DFT results

- tetragonal Mn₂GeO₆ in P4̄2₁m, no. 113: r2SCAN meta-GGA largest atom-resolved magnetic moment 2.44 μB, saturation magnetic polarisation J_s 0.00 T, energy change from FM to the most stable non-FM ordering -43.9 meV per magnetic atom